Calculated properties

| Formula | Space group | System | Method | Remark | Result |
|---|---|---|---|---|---|
| amorphous In-Ga oxide (In:Ga = 1:1) | - | O atom (of a hydroxyl; neighbours In at 2.07 Å (which has 4 O), In at 2.18 Å (5 O); H at 0.981 Å; 0.98 Å from the defect) at interstitial H (charge +1; as a hydroxyl; nearest metals In at 2.6 Å, In at 2.7 Å, Ga at 2.8 Å, In at 2.8 Å and Ga at 2.9 Å) | DFT-r2SCAN | not checked against measurements; a learned potential made the glass; without the cell's charged background, about 0.2 eV higher per unit of positive charge; with the core hole its sign may differ | initial-state O 1s binding-energy shift (relative to its element's mean in the defect-free film) 0.68 eV; initial-state O 1s binding-energy shift (relative to the same atom without the defect) 1.78 eV |
| Cu(100) with 1.0 Br per nm² on its terrace | - | etch step *Cu + *Br → CuBr(g) (the Cu is an adatom, and takes Br from the terrace), 1.01 nm² cell | r2SCAN+rVV10 | not checked against measurements | activation barrier 0.17 eV; reverse barrier (from the adsorbed products) 0.05 eV; overall barrier (largest rise from any state to a later one, desorption included) 3.45 eV |
| bare Ta(110) surface | - | ordered monolayer of the phosphonic acid C12H27O3P (R-PO(OH)2 → RPO3* + H2, R = dodecyl), 3.72 molecules per nm², 2 per cell | rev-vdW-DF2 | this kind of calculation missed its lab check; such changes were mostly too negative | change in work function on coating -2.43 eV |
| bare W(110) | - | reaction AlMe2(OiPr) → AlC4H10O* + CH3* (AlMe2(OiPr) = isopropoxodimethylaluminium) at a full inhibitor layer of bis(dimethylamino)dimethylsilane (bound by SiMe2(NMe2)2 → SiC4H12N* + C2H6N*; 1.3 per nm²), less one molecule per cell,, 1.48 nm² cell, gas at 10 Pa | transition-state theory on optB88-vdW//r2SCAN+rVV10 | not checked against measurements; with estimated vibrations | log10 of the rate constant of the reaction from the adsorbed state in s⁻¹ (250 °C) 12.3 |
| bond scission of adsorbed MoO2F that gives MoOF* and O* on molybdenum (110) | - | - | rev-vdW-DF2 | this method missed its lab check | activation barrier from the adsorbed reactant 0.25 eV |
| cubic TiC | Fm-3m | (311)-oriented surface, 15.7 Å slab, cut between atomic planes 0.65 Å apart, with C outermost on one side and Ti on the other, reconstructed in a cell of 5.30 × 6.12 Å at 107°, on the side cut with C outermost, for the Ti atom 0.71 Å below the outermost atom | DFT-r2SCAN | may depend on the slab's thickness; r2SCAN probably overstates the clean faces' magnetism | Bader charge 1.63 e; shortest Ti-C distance 1.988 Å; atomic magnetic moment 0.09 μB |
| gas-phase reaction Mo(N(CH3)2)4 + HOSiH2OSiH2OH → Mo(OSiH2OSiH2OH)(N(CH3)2)3 + HN(CH3)2 | - | second reactant: a molecular model of a pair of neighbouring silanols; surface modeled: silica | PBE0-D3(BJ)//ωB97X-D3(BJ) | not checked against measurements | reaction enthalpy at 298 K -55.8 kJ/mol |
| NH3 adsorbed on fluorinated MgO(111), with 13.1 bridging F per nm² | - | coverage 1.09 per nm², intact | ωB97M-V//r2SCAN+rVV10 | not checked against measurements | adsorption energy (negative if bound) -0.15 eV |